Task: estimate the LAK on r2SCAN geometries result for an O atom (bonded to 3 In and 1 Zn at 2.02 to 2.19 Å) in amorphous In-Ga-Zn-O (In:Ga:Zn = 1:2:1) (defect-free quenched configuration #4) (remark: such values missed their lab check; a learned potential made the glass).
Answer: quadrupole coupling C_Q of ¹⁷O -1.99 MHz

Task: estimate the r2SCAN + transition-state theory with r2SCAN vibrations result for substitutional Co on the Si sublattice paired with a single Si vacancy in cubic CoSi2 in No. 225 (remark: this method missed its lab check on diffusion in compounds; its lowest form is 2 × Si vacancy plus Co interstitial; the vibrations may not be converged with the k-points; a lower path may exist).
Answer: log10 of the defect's own diffusion coefficient in cm²/s at 300 °C -15.9

Q: What does LAK on r2SCAN geometries give for an In atom (bonded to 6 O; 3.73 Å from the defect) at an O vacancy holding one H (charge -1; as H on metal; the missing O was bonded to 2 In and 1 Zn; nearest metals In at 1.6 Å, In at 1.8 Å, Zn at 2.3 Å, In at 3.2 Å and In at 3.3 Å) in a-InZnO (In:Zn = 1:1) (remark: such values missed their lab check, which had only other elements; a learned potential made the glass; the structure isn't a minimum in HSE06; it may ionize in a larger cell; metals trap two of the electrons, and in HSE06 such forms are almost never as stable as charge +1)?
A: The quadrupole coupling C_Q of ¹¹⁵In is 236 MHz.

Task: estimate the HSE06 on r2SCAN+rVV10 geometries result for a 5-layer stack of WSe2 in AbA BcB CaC BcB CbC stacking (atomic planes listed from the bottom, A/B/C for anions and a/b/c for cations) (remark: not checked against measurements).
Answer: valence band maximum relative to the vacuum above (at Γ) -5.224 eV, share of the valence band maximum on layer 1 from the bottom 4 %, share of the valence band maximum on layer 2 from the bottom 24 %, share of the valence band maximum on layer 3 from the bottom 42 %, share of the valence band maximum on layer 4 from the bottom 25 % and share of the valence band maximum on layer 5 from the bottom 5 %

Q: What does r2SCAN-D4//ωB97X-D3(BJ) give for the reaction AlCl3(CO)(g) + e⁻ → AlCl3⁺(g) + CO(g) + 2e⁻ (remark: not checked against measurements)?
A: The thermochemical threshold energy at 0 K is 11.70 eV.

Q: What does r2SCAN+rVV10 give for the etch step (*O)2HfF2 + HCl(g) → (*O)HfClF2···*OH (HCl adding across the Hf-O back bond; once the site has reacted with 1 HF; Hf in place of the reacting Si atom; the site also has a dative bond to *OH) on (101)-oriented α-cristobalite SiO2 with 4.9 single surface silanol groups per square nanometer (1.63 nm² slab model)?
A: The zero-point correction to the activation barrier (from the adsorbed state) is -0.06 eV, the zero-point correction to the transition-state energy (relative to the separated reactants) is 0.00 eV, the zero-point correction to the adsorption energy before reaction is 0.06 eV and the zero-point correction to the reaction energy (from the separated reactants to the product) is 0.13 eV.

Task: estimate the DD-PBE0 result for a molecule of O2 occupying an interstice in an amorphous oxide of In and Zn in the atomic ratio 1:5 (at a site beside a void where it rests at charge 0 as a triplet O2 molecule, with O bonded to Zn at 2.27 Å, and O bonded to Zn at 2.34 Å, Zn at 2.50 Å) (remark: a learned potential made the glass; not checked against measurements, and a related check on crystals missed; one site in one model).
Answer: effective correlation energy U 1.03 eV

Task: estimate the r2SCAN+rVV10 result for Si on In's site in free-standing monolayer InSe (remark: depends on the cell's size; not checked against measurements).
Answer: formation energy when neutral (from diamond-structure Si and solid In) 1.89 eV